formula  case  method  remark  core-level Hf 4f7/2 binding energy (from the vacuum level of the adsorbate-free surface, calibrated to one measured line) [eV]
hydroxylated (-111) surface of monoclinic HfO2 with 2.3 terminal and 2.3 bridging OH groups per nm²  surface Hf atom (bonded to 6 O, and to Cl of the adsorbate; 2.0 Å below the adsorbate-free surface's top heavy atom) beside reacted SiMe3Cl (split into C3H9Si (on O) and Cl (on Hf)), adsorbed at a surface density of 0.76 × 10¹⁴ per cm²  HSE06 ΔSCF on r2SCAN+rVV10 geometries  its lab check passed, but had no case like this; its calibration, in a metal, may not carry over; other products may be lower; less sure for a transition metal in a compound  21.41
α-cristobalite SiO2(101) with 4.9 single silanols per nm²  Hf atom (bonded to 4 Br, and to 2 O of the surface) of intact adsorbed HfBr4, coverage 0.61 per nm²  r2SCAN ΔSCF on r2SCAN+rVV10 geometries  its lab check passed, but had no case like this; its calibration, in a metal, may not carry over; less sure for a transition metal in a compound  23.12